DFT results

r2SCAN with spin–orbit coupling predicts that mobile electrons in tetragonal BiAl2Se4 (P4/nnc) has a Seebeck coefficient at 300 K and a carrier concentration of 1e+18 cm⁻³ of -664 μV/K, a Seebeck coefficient at 300 K and a carrier concentration of 1e+19 cm⁻³ of -466 μV/K, a Seebeck coefficient at 300 K and a carrier concentration of 1e+20 cm⁻³ of -266 μV/K and a Seebeck coefficient at 300 K and a carrier concentration of 1e+21 cm⁻³ of -63 μV/K.
r2SCAN with spin–orbit coupling gives free holes in rhombohedral NdZnPO (R-3m) a Seebeck coefficient at 300 K and a carrier concentration of 1e+18 cm⁻³ of 505 μV/K, a Seebeck coefficient at 300 K and a carrier concentration of 1e+19 cm⁻³ of 313 μV/K, a Seebeck coefficient at 300 K and a carrier concentration of 1e+20 cm⁻³ of 144 μV/K and a Seebeck coefficient at 300 K and a carrier concentration of 1e+21 cm⁻³ of 23 μV/K.
HSE06 with spin–orbit coupling gives free holes in rhombohedral Bi3ScS6 (R-3) a Seebeck coefficient at 300 K and a carrier concentration of 1e+18 cm⁻³ of 675 μV/K, a Seebeck coefficient at 300 K and a carrier concentration of 1e+19 cm⁻³ of 477 μV/K, a Seebeck coefficient at 300 K and a carrier concentration of 1e+20 cm⁻³ of 280 μV/K and a Seebeck coefficient at 300 K and a carrier concentration of 1e+21 cm⁻³ of 93 μV/K.
r2SCAN with spin–orbit coupling gives mobile electrons in orthorhombic TiRuGe (Ima2) (remark: The undoped crystal's own electrons and holes change the coefficient by 10 μV/K or more up to 10²¹ per cm³ at 300 K, up to 10²¹ at 600 K and up to 10²¹ at 900 K, and the second set's often at heavier doping and lower temperature too. Those values, of which some even have their sign reversed, hang on the overlap, and on giving electrons and holes the same relaxation time. HSE06 gives these bands no gap) a Seebeck coefficient at 300 K and a carrier concentration of 1e+18 cm⁻³ of 1 μV/K, a Seebeck coefficient at 300 K and a carrier concentration of 1e+19 cm⁻³ of 1 μV/K, a Seebeck coefficient at 300 K and a carrier concentration of 1e+20 cm⁻³ of 1 μV/K and a Seebeck coefficient at 300 K and a carrier concentration of 1e+21 cm⁻³ of -1 μV/K.
r2SCAN with spin–orbit coupling gives free holes in lithium niobate-type zinc metagermanate a Seebeck coefficient at 300 K and a carrier concentration of 1e+18 cm⁻³ of 723 μV/K, a Seebeck coefficient at 300 K and a carrier concentration of 1e+19 cm⁻³ of 525 μV/K, a Seebeck coefficient at 300 K and a carrier concentration of 1e+20 cm⁻³ of 328 μV/K and a Seebeck coefficient at 300 K and a carrier concentration of 1e+21 cm⁻³ of 141 μV/K.
HSE06 with spin–orbit coupling predicts that mobile electrons in rhombohedral Ba2SrWO6 (R-3) has a Seebeck coefficient at 300 K and a carrier concentration of 1e+18 cm⁻³ of -585 μV/K, a Seebeck coefficient at 300 K and a carrier concentration of 1e+19 cm⁻³ of -388 μV/K, a Seebeck coefficient at 300 K and a carrier concentration of 1e+20 cm⁻³ of -199 μV/K and a Seebeck coefficient at 300 K and a carrier concentration of 1e+21 cm⁻³ of -62 μV/K.
r2SCAN with spin–orbit coupling gives free holes in trigonal MgPdTeO6 (P-31c) a Seebeck coefficient at 300 K and a carrier concentration of 1e+18 cm⁻³ of 784 μV/K, a Seebeck coefficient at 300 K and a carrier concentration of 1e+19 cm⁻³ of 585 μV/K, a Seebeck coefficient at 300 K and a carrier concentration of 1e+20 cm⁻³ of 387 μV/K and a Seebeck coefficient at 300 K and a carrier concentration of 1e+21 cm⁻³ of 190 μV/K.
HSE06 with spin–orbit coupling gives electrons in Ba2MgAsP (Cmc21) a Seebeck coefficient at 300 K and a carrier concentration of 1e+18 cm⁻³ of -410 μV/K, a Seebeck coefficient at 300 K and a carrier concentration of 1e+19 cm⁻³ of -219 μV/K, a Seebeck coefficient at 300 K and a carrier concentration of 1e+20 cm⁻³ of -74 μV/K and a Seebeck coefficient at 300 K and a carrier concentration of 1e+21 cm⁻³ of -33 μV/K.
HSE06 with spin–orbit coupling gives free holes in orthorhombic Mg2WO5 (Cmcm) a Seebeck coefficient at 300 K and a carrier concentration of 1e+18 cm⁻³ of 589 μV/K, a Seebeck coefficient at 300 K and a carrier concentration of 1e+19 cm⁻³ of 392 μV/K, a Seebeck coefficient at 300 K and a carrier concentration of 1e+20 cm⁻³ of 205 μV/K and a Seebeck coefficient at 300 K and a carrier concentration of 1e+21 cm⁻³ of 74 μV/K.
HSE06 with spin–orbit coupling predicts that holes in LaCuS2 (P21/c) has a Seebeck coefficient at 300 K and a carrier concentration of 1e+18 cm⁻³ of 445 μV/K, a Seebeck coefficient at 300 K and a carrier concentration of 1e+19 cm⁻³ of 251 μV/K, a Seebeck coefficient at 300 K and a carrier concentration of 1e+20 cm⁻³ of 94 μV/K and a Seebeck coefficient at 300 K and a carrier concentration of 1e+21 cm⁻³ of 42 μV/K.
HSE06 with spin–orbit coupling predicts that free holes in orthorhombic Tl2TiO3 (Pnma) has a Seebeck coefficient at 300 K and a carrier concentration of 1e+18 cm⁻³ of 736 μV/K, a Seebeck coefficient at 300 K and a carrier concentration of 1e+19 cm⁻³ of 537 μV/K, a Seebeck coefficient at 300 K and a carrier concentration of 1e+20 cm⁻³ of 339 μV/K and a Seebeck coefficient at 300 K and a carrier concentration of 1e+21 cm⁻³ of 137 μV/K.
r2SCAN with spin–orbit coupling gives free holes in rhombohedral MgTiN2 (R-3m) (remark: The undoped crystal's own electrons and holes change the coefficient by 10 μV/K or more up to 10¹⁸ per cm³ at 600 K and up to 10¹⁹ at 900 K, and the second set's often at heavier doping and lower temperature too. Those values hang on the gap, and on giving electrons and holes the same relaxation time. r2SCAN usually makes a gap too narrow. HSE06 gives these bands a gap of 1.27 eV) a Seebeck coefficient at 300 K and a carrier concentration of 1e+18 cm⁻³ of 491 μV/K, a Seebeck coefficient at 300 K and a carrier concentration of 1e+19 cm⁻³ of 297 μV/K, a Seebeck coefficient at 300 K and a carrier concentration of 1e+20 cm⁻³ of 126 μV/K and a Seebeck coefficient at 300 K and a carrier concentration of 1e+21 cm⁻³ of 58 μV/K.
HSE06 with spin–orbit coupling gives mobile electrons in trigonal Ba2Zn2O2TeSe (P3m1) a Seebeck coefficient at 300 K and a carrier concentration of 1e+18 cm⁻³ of -350 μV/K, a Seebeck coefficient at 300 K and a carrier concentration of 1e+19 cm⁻³ of -169 μV/K and a Seebeck coefficient at 300 K and a carrier concentration of 1e+20 cm⁻³ of -43 μV/K.
r2SCAN with spin–orbit coupling predicts that mobile electrons in rhombohedral Mg4Se3S (R3m) has a Seebeck coefficient at 300 K and a carrier concentration of 1e+18 cm⁻³ of -308 μV/K, a Seebeck coefficient at 300 K and a carrier concentration of 1e+19 cm⁻³ of -132 μV/K and a Seebeck coefficient at 300 K and a carrier concentration of 1e+20 cm⁻³ of -36 μV/K.
r2SCAN with spin–orbit coupling gives electrons in pyrochlore Y2Hf2O7 (Fd-3m) a Seebeck coefficient at 300 K and a carrier concentration of 1e+18 cm⁻³ of -445 μV/K, a Seebeck coefficient at 300 K and a carrier concentration of 1e+19 cm⁻³ of -252 μV/K, a Seebeck coefficient at 300 K and a carrier concentration of 1e+20 cm⁻³ of -92 μV/K and a Seebeck coefficient at 300 K and a carrier concentration of 1e+21 cm⁻³ of -23 μV/K.
r2SCAN with spin–orbit coupling gives mobile electrons in cubic thallium hexachloroplatinate (Fm-3m) a Seebeck coefficient at 300 K and a carrier concentration of 1e+18 cm⁻³ of -534 μV/K, a Seebeck coefficient at 300 K and a carrier concentration of 1e+19 cm⁻³ of -338 μV/K, a Seebeck coefficient at 300 K and a carrier concentration of 1e+20 cm⁻³ of -156 μV/K and a Seebeck coefficient at 300 K and a carrier concentration of 1e+21 cm⁻³ of -43 μV/K.
HSE06 with spin–orbit coupling gives free holes in orthorhombic La3AlO6 (Cmc21) a Seebeck coefficient at 300 K and a carrier concentration of 1e+18 cm⁻³ of 655 μV/K, a Seebeck coefficient at 300 K and a carrier concentration of 1e+19 cm⁻³ of 457 μV/K, a Seebeck coefficient at 300 K and a carrier concentration of 1e+20 cm⁻³ of 262 μV/K and a Seebeck coefficient at 300 K and a carrier concentration of 1e+21 cm⁻³ of 87 μV/K.
r2SCAN with spin–orbit coupling gives electrons in AgSn2TeS3 (R-3m) (remark: The undoped crystal's own electrons and holes change the coefficient by 10 μV/K or more up to 10¹⁹ per cm³ at 300 K, up to 10²⁰ at 600 K and up to 10²⁰ at 900 K, and the second set's often at heavier doping and lower temperature too. Those values hang on the gap, and on giving electrons and holes the same relaxation time. r2SCAN usually makes a gap too narrow. HSE06 gives these bands a gap of 0.49 eV) a Seebeck coefficient at 300 K and a carrier concentration of 1e+18 cm⁻³ of -41 μV/K, a Seebeck coefficient at 300 K and a carrier concentration of 1e+19 cm⁻³ of -272 μV/K, a Seebeck coefficient at 300 K and a carrier concentration of 1e+20 cm⁻³ of -179 μV/K and a Seebeck coefficient at 300 K and a carrier concentration of 1e+21 cm⁻³ of -42 μV/K.
r2SCAN with spin–orbit coupling predicts that holes in CaGa2O4 (Ama2) has a Seebeck coefficient at 300 K and a carrier concentration of 1e+18 cm⁻³ of 557 μV/K, a Seebeck coefficient at 300 K and a carrier concentration of 1e+19 cm⁻³ of 360 μV/K, a Seebeck coefficient at 300 K and a carrier concentration of 1e+20 cm⁻³ of 176 μV/K and a Seebeck coefficient at 300 K and a carrier concentration of 1e+21 cm⁻³ of 54 μV/K.
r2SCAN with spin–orbit coupling gives mobile electrons in monoclinic IrBi2 (P21/c) (remark: The undoped crystal's own electrons and holes change the coefficient by 10 μV/K or more up to 10¹⁹ per cm³ at 300 K, up to 10²⁰ at 600 K and up to 10²⁰ at 900 K, and the second set's often at heavier doping and lower temperature too. Those values, of which some even have their sign reversed, hang on the overlap, and on giving electrons and holes the same relaxation time. HSE06 gives these bands a gap of 0.07 eV) a Seebeck coefficient at 300 K and a carrier concentration of 1e+18 cm⁻³ of 22 μV/K, a Seebeck coefficient at 300 K and a carrier concentration of 1e+19 cm⁻³ of -4 μV/K, a Seebeck coefficient at 300 K and a carrier concentration of 1e+20 cm⁻³ of -71 μV/K and a Seebeck coefficient at 300 K and a carrier concentration of 1e+21 cm⁻³ of -45 μV/K.
r2SCAN with spin–orbit coupling gives electrons in BaAgGaF6 (P312) a Seebeck coefficient at 300 K and a carrier concentration of 1e+18 cm⁻³ of -424 μV/K, a Seebeck coefficient at 300 K and a carrier concentration of 1e+19 cm⁻³ of -231 μV/K and a Seebeck coefficient at 300 K and a carrier concentration of 1e+20 cm⁻³ of -79 μV/K.
HSE06 with spin–orbit coupling gives free holes in L-Mg2NF a Seebeck coefficient at 300 K and a carrier concentration of 1e+18 cm⁻³ of 702 μV/K, a Seebeck coefficient at 300 K and a carrier concentration of 1e+19 cm⁻³ of 504 μV/K, a Seebeck coefficient at 300 K and a carrier concentration of 1e+20 cm⁻³ of 306 μV/K and a Seebeck coefficient at 300 K and a carrier concentration of 1e+21 cm⁻³ of 117 μV/K.
HSE06 with spin–orbit coupling gives holes in PbSbO2Cl (Cmcm) a Seebeck coefficient at 300 K and a carrier concentration of 1e+18 cm⁻³ of 594 μV/K, a Seebeck coefficient at 300 K and a carrier concentration of 1e+19 cm⁻³ of 396 μV/K, a Seebeck coefficient at 300 K and a carrier concentration of 1e+20 cm⁻³ of 202 μV/K and a Seebeck coefficient at 300 K and a carrier concentration of 1e+21 cm⁻³ of 51 μV/K.
HSE06 with spin–orbit coupling gives mobile electrons in tetragonal AgIn3Sb2Te2 (P-4m2) a Seebeck coefficient at 300 K and a carrier concentration of 1e+18 cm⁻³ of -110 μV/K and a Seebeck coefficient at 300 K and a carrier concentration of 1e+19 cm⁻³ of -41 μV/K.